| Compound | Space group | Case | Functional | Remark | Result |
|---|---|---|---|---|---|
| tetragonal NbPd<sub>12</sub>Sn<sub>3</sub> | P4/mmm, no. 123 | Ge<sub>Sn</sub> (site 2 of 2), 1 in 6 | GGA-PBEsol | - | density of states within about 0.4 eV of the Fermi energy 0.365 states/eV per atom |
| CsCl-type RhIn | Pm-3m | Mn substituting for In, 1 in 16 | N12 | - | density of states within about 0.4 eV of the Fermi energy 0.480 states/eV per atom; spin polarization ratio near the Fermi energy -1.06 %; total spin magnetic moment of the cell 4.61 μ_B; maximum atom-resolved spin moment 3.758 μ_B |
| orthorhombic VZnHgGa | Pmmm, no. 47 | - | PET-OMat-S (machine-learned potential) | - | G<sub>H</sub> 41.82 GPa; Hill-averaged Young's modulus 111.2 GPa; formation energy referenced to the P4/mmm phases of VZn<sub>2</sub>Ga and VHg<sub>2</sub>Ga 14.70 meV/atom; ν<sub>VRH</sub> 0.330; longitudinal wave speed c<sub>L</sub> in a polycrystal 4.080 km s⁻¹; v<sub>t</sub> (polycrystal) 2.058 km s⁻¹ |
| triclinic MgLiCuSiSTe<sub>3</sub> | P1, no. 1 | - | LDA | - | hole effective mass (harmonic mean over directions) 0.381 mₑ; formation energy referenced to the Cm phases of MgCu<sub>2</sub>SiSTe<sub>3</sub> and MgLi<sub>2</sub>SiSTe<sub>3</sub> 0.365 meV/atom |
| cubic PdTl<sub>2</sub>F<sub>6</sub> | Fm-3m, no. 225 | Ge<sub>Tl</sub>, 1 in 8 | HSE | - | calculated widest DOS gap near the Fermi level E<sub>F</sub> 1.522 eV; calculated HOMO-LUMO energy gap ΔE<sub>HL</sub> 0.155 eV; total spin magnetic moment of the cell 1 μ_B; maximum atom-resolved spin moment 0.277 μ_B |
| triclinic Mg<sub>4</sub>Sc<sub>4</sub>Sn<sub>4</sub>PN<sub>11</sub> | P1, no. 1 | close pair | GGA-PBEsol | doubtful: the reference from which the result counts may be unsound | defect pairing energy (negative when pairing is favourable) 0.091 eV |
| tetragonal MgPt<sub>5</sub>P | P4/mmm, no. 123 | Cl<sub>P</sub>, 1 in 4 | r2SCAN+SOC | doubtful: it includes the strain energy of another functional's geometry | substitution energy E<sub>sub</sub> 4.63 eV |
| orthorhombic Al<sub>8</sub>P<sub>7</sub>As | Amm2, no. 38 | Pb<sub>Al</sub> (site 6 of 6), 1 in 16 | LDA | doubtful: it includes the strain energy of another functional's geometry | substitution energy E<sub>sub</sub> 2.37 eV |